Rh5VMg2B2 in P4/mbm, substitutional Ti on the vanadium site (Ti_V), 1 of 4 replaced; r2SCAN+rVV10; DOS within ~0.4 eV of EF: 0.302 states/eV per atom; spin polarization near the Fermi level: 17.10 %; maximum spin magnetic moment on a single atom: 0.734 μB
fluorite-type PtAl2 in Fm-3m, Si substituting for Pt, 1 in 8; LAK; DOS within ~0.4 eV of EF: 0.314 states/eV per atom
Ga2NAs in Pm, neutral As on the N site (AsN) (site 2 of 3), 24-site supercell; HSE06; DOS within ~0.4 eV of EF: 0.045 states/eV per atom
ordered Ba0.25Ca0.75Al2 in R3m, neutral Ba on the Ca site (BaCa) (next to 12 Al, 3 Ba and 1 Ca), 48-site supercell; HSE06; DOS within ~0.4 eV of EF: 0.432 states/eV per atom